Computed values

Crystal, Space group, Method, Result
hexagonal YPdZn, P-62m, DFT-r2SCAN, ħω_p 3.8 eV; root-mean-square Fermi velocity 0.38 ×10⁶ m/s; Allen–Dynes logarithmically averaged phonon energy 10 meV; α²F(ω)/ω-weighted RMS phonon energy 13 meV; Eliashberg function moment 2∫ω α²F(ω) dω 110 meV²; energy below which phonons contribute 50% of the EPC constant λ 12 meV
tetragonal CaFe4Al8, I4/mmm, DFT-PBEsol, spin-resolved plasma frequency (majority channel) 2.9 eV; N(E_F) for majority spin 0.23 per eV per atom; electron-phonon coupling strength in the majority-spin channel 0.24; transport EPC parameter in the majority spin channel 0.25; plasma frequency of the minority-spin carriers 2.4 eV; N(E_F) for minority spin 0.45 per eV per atom